We ran SG4 on a (110) slab of orthorhombic AgCu6 (Immm) (slab thickness = 10.5 Å) and found that its D(E) averaged from about 0.2 eV below to about 0.2 eV above E_F is 0.332 states/eV per atom.

We ran HSE on tetragonal Sc5SbTe4 (I4/m) and found that its D(E) averaged from about 0.2 eV below to about 0.2 eV above E_F is 0.539 states/eV per atom.

When the (010) surface of PdIn2 (Fddd) (9.8 Å film) is calculated with BEEF-vdW, the D(E) averaged from about 0.2 eV below to about 0.2 eV above E_F is 0.374 states/eV per atom.

We ran r²SCAN on rhombohedral InAu2Sb (R-3m) and found that its D(E) averaged from about 0.2 eV below to about 0.2 eV above E_F is 0.433 states/eV per atom and its avg. Fermi velocity v_F is 11.14 10⁵ m/s.

When the (110) surface of Mg5PdCu4 (P4/mmm) (6.6 Å film) is calculated with r²SCAN, the D(E) averaged from about 0.2 eV below to about 0.2 eV above E_F is 0.367 states/eV per atom.

We ran optPBE-vdW on a (100) slab of monoclinic Pd2AuAg2In2 (C2/m) (slab thickness = 9.1 Å) and found that its D(E) averaged from about 0.2 eV below to about 0.2 eV above E_F is 0.412 states/eV per atom.

We ran HISS on the (10-11) surface of Nb3W2Mo2 (R-3m) (3.8 Å film) and found that its D(E) averaged from about 0.2 eV below to about 0.2 eV above E_F is 0.843 states/eV per atom.

We ran r²SCAN on tetragonal HfCo2Al5 (I4/mmm) and found that its D(E) averaged from about 0.2 eV below to about 0.2 eV above E_F is 0.409 states/eV per atom.